First-principles data

r2SCAN gives GaN in the layered hexagonal phase, with the layers constrained to be flat (stress-free) (remark: not checked against measurements) a total energy difference with respect to the wurtzite phase of 495.4 meV per formula unit.
PBEsol gives layered hexagonal (held flat) AlN with Zr on 6.25% of the cation sites and compensating vacancies on 2.08% of the cation sites (stress-free, one quasi-random Al44Zr3N48 cell) (remark: not checked against measurements) a total energy difference with respect to the wurtzite phase of 123.0 meV per formula unit.
r2SCAN+rVV10 gives cubic zinc-blende AlN with Zr substituted on 12.5% of the cation sites and 4.17% of the cation sites left vacant for charge compensation (stress-free, one quasi-random Al40Zr6N48 cell) (remark: not checked against measurements) a total energy difference with respect to the wurtzite phase of 84.6 meV per formula unit.
PBEsol gives sphalerite-type Al0.75Sc0.25N with Ga occupying 8.33% of the cation sublattice (stress-free, one quasi-random Al32Sc12Ga4N48 cell) (remark: not checked against measurements) a total energy difference with respect to the wurtzite phase of 87.1 meV per formula unit.
LDA gives layered hexagonal Ga0.75Sc0.25N doped with 16.7 cat% Y, held flat (stress-free, one quasi-random Ga28Sc12Y8N48 cell) (remark: not checked against measurements) a total energy difference with respect to the wurtzite phase of 143.4 meV per formula unit.
PBEsol predicts that sphalerite-type AlN with Lu occupying 50% of the cation sublattice (stress-free, one quasi-random Al24Lu24N48 cell) (remark: not checked against measurements) has a total energy difference with respect to the wurtzite phase of 137.4 meV per formula unit.
PBEsol predicts that cubic zinc-blende Al0.67Sc0.33N with Ge substituted on 12.5% of the cation sites and 4.17% of the cation sites left vacant for charge compensation (stress-free, one quasi-random Al24Sc16Ge6N48 cell) (remark: not checked against measurements) has a total energy difference with respect to the wurtzite phase of 96.2 meV per formula unit.
PBEsol gives zinc blende AlN with Ca on 25% of the cation sites and Ti on 25% of the cation sites (stress-free, one quasi-random Al24Ca12Ti12N48 cell) (remark: not checked against measurements) a total energy difference with respect to the wurtzite phase of 144.1 meV per formula unit.
PBEsol gives cubic rocksalt (B1) AlN with magnesium and vanadium substituting 33.3% and 16.7% of the cations, respectively (stress-free, one quasi-random Al24Mg16V8N48 cell) (remark: the same calculation in r2SCAN+rVV10 missed its lab check) a total energy difference with respect to the wurtzite phase of -10.2 meV per formula unit.
HSE06 on r2SCAN+rVV10 geometries gives Mg/Zr co-doped zinc-blende AlN (25% Mg and 25% Zr, as fractions of cation sites) (stress-free, one quasi-random Al24Mg12Zr12N48 cell) (remark: not checked against measurements) a total energy difference with respect to the wurtzite phase of 107.2 meV per formula unit.
LDA gives zinc blende Al0.67Sc0.33N with Y on 4.17% of the cation sites (stress-free, one quasi-random Al30Sc16Y2N48 cell) (remark: not checked against measurements) a total energy difference with respect to the wurtzite phase of 124.3 meV per formula unit.
r2SCAN gives GaN, layered hexagonal, buckling suppressed by constraint, cation-site dopants Zn (12.5%) and Si (12.5%) (stress-free, one quasi-random Ga36Zn6Si6N48 cell) (remark: not checked against measurements) a total energy difference with respect to the wurtzite phase of 471.3 meV per formula unit.
PBEsol predicts that layered hexagonal Al0.83Sc0.17N doped with 12.5 cat% La, held flat (stress-free, one quasi-random Al34Sc8La6N48 cell) (remark: not checked against measurements) has a total energy difference with respect to the wurtzite phase of 150.9 meV per formula unit.
HSE06 on r2SCAN+rVV10 geometries predicts that GaN, layered hexagonal, buckling suppressed by constraint, cation-site dopants Zn (25%) and Ti (25%) (stress-free, one quasi-random Ga24Zn12Ti12N48 cell) (remark: not checked against measurements) has a total energy difference with respect to the wurtzite phase of 236.6 meV per formula unit.
r2SCAN predicts that zinc blende AlN with Ge on 12.5% of the cation sites and compensating vacancies on 4.17% of the cation sites (stress-free, one quasi-random Al40Ge6N48 cell) (remark: not checked against measurements) has a total energy difference with respect to the wurtzite phase of 49.4 meV per formula unit.
PBEsol gives layered hexagonal (held flat) GaN with Y on 4.17% of the cation sites (stress-free, one quasi-random Ga46Y2N48 cell) (remark: not checked against measurements) a total energy difference with respect to the wurtzite phase of 431.1 meV per formula unit.